First-principles data

## Pd2NiAu (space group P4/mmm), (110) surface, 3.9 Å film
HSE results
remark: doubtful: the cells may be in different spin or electronic states, so their differences needn't come from the stated change
magnetization M: 0.44 μB per atom

## RuSiTi (space group Pnma), neutral Ti antisite on the Si site (Ti<sub>Si</sub>), 24-atom supercell, referenced to the pure elements
rMS-RPBEl results
remark: doubtful: it includes the strain energy of another functional's geometry
E<sub>f</sub>: 2.22 eV

## Co2Ni2Si3Ge5 (space group Cm), neutral Si vacancy (site 3 of 3), 36-atom cell
r²SCAN+rVV10 results
electronic density of states near the Fermi level (within about 0.4 eV): 0.318 states/eV per atom

## B<sub>2</sub>C<sub>2</sub>Ca(100) slab (space group I4/mcm), film thickness 10.7 Å
GGA-PBEsol results
calculated minimum direct band gap: 1.497 eV